First-principles data

* Sn diffusion along the Σ3 (111)[1-10] symmetric tilt grain boundary in bcc Mo: PBEsol (remark: the same calculation in r2SCAN missed its lab check) excess energy of Sn on a substitutional site over the most favorable Sn configuration there 0.00 eV, excess energy of the Sn_Mo–V_Mo defect complex over the most favorable Sn state there 0.90 eV, interstitial or interstitialcy Sn defect energy, with the most stable Sn state there as zero 1.09 eV
* Sn diffusion in bulk Cu: RPBE (remark: the same calculation in r2SCAN missed its lab check) excess energy of Sn on a substitutional site over the most favorable Sn configuration there 0.00 eV, excess energy of the Sn_Cu–V_Cu defect complex over the most favorable Sn state there 0.72 eV